Calculated properties

formula  system  theory  remark  average phonon-defect relaxation rate 1/τ at 2 THz, mass mismatch only [ns⁻¹]  average phonon-defect relaxation rate 1/τ at 3 THz, mass mismatch only [ns⁻¹]  average phonon-defect relaxation rate 1/τ at 4 THz, mass mismatch only [ns⁻¹]  average phonon-defect relaxation rate 1/τ at 6 THz, mass mismatch only [ns⁻¹]  average phonon-defect relaxation rate 1/τ at 8 THz, mass mismatch only [ns⁻¹]  average phonon-defect relaxation rate 1/τ at 12 THz, mass mismatch only [ns⁻¹]
β-SiC  C-site Zn (Zn_C), charge +1, 3 unpaired electrons, no free-carrier scattering, 1e20 defects/cm³  HSE06 (partly with r2SCAN force constants) + T-matrix and Boltzmann transport  the same calculation in r2SCAN missed its lab check on dopants that give free carriers; leaves out scattering by the defect's spin or reorientation; from a small supercell, whose images affect the defect strongly  0.27  1.7  7.8  120  120  53